First-principles data

WPtCd [P4/nmm], -3% isotropic strain within the (001) plane; HSE06; calculated electronic band gap 0.00 eV
RbMgAgTe2 [I-4m2]; r²SCAN0; calculated electronic band gap 3.32 eV
ScCoAl5 [P4/mmm]; HSE06; calculated electronic band gap 0.00 eV
Ga2Si [C2/m], on the lattice of Ga2Al; LDA; calculated electronic band gap 0.00 eV
Sr2YAgSe4 [P2/m], at 8 GPa; r²SCAN+D3(BJ); calculated electronic band gap 0.72 eV
ordered Ga2.5Al0.5NSb2 [P3m1]; HISS (remark: doubtful); calculated electronic band gap 0.21 eV
ordered CsNa0.5Li0.5Se [P-4m2]; evGW@r²SCAN; calculated electronic band gap 4.59 eV
ordered In0.5Ga0.5S0.25Te0.75 [P3m1], +1.5% isotropic strain within the (0001) plane; HISS; calculated electronic band gap 1.01 eV
BaMgZrSe4 [P4/nbm], +1.6% isotropic strain within the (001) plane; PBEsol; calculated electronic band gap 2.35 eV
Ta2PtAl3 [R-3m]; r²SCAN-L; calculated electronic band gap 0.00 eV
SrPdAs [P63/mmc]; SCAN; calculated electronic band gap 0.00 eV
stannite Cu2CdSiTe4 [I-42m], +3% (110) biaxial strain, out-of-plane dimension fixed; GW (G0W0 from HSE06); calculated electronic band gap 0.95 eV
VCo3Zn2 [P4/mmm]; HSEsol; calculated electronic band gap 0.00 eV
Mo2AlSb3 [P-4m2], fixed Nb2AlSb3 cell; optB86b-vdW+SOC; calculated electronic band gap 0.00 eV
NaCuC2 [P4/mmm], +2% isotropic strain within the (110) plane; r²SCANh; calculated electronic band gap 1.84 eV
NaBaSb [P4/nmm], fixed NaBaAs cell; HSE06; calculated electronic band gap 0.64 eV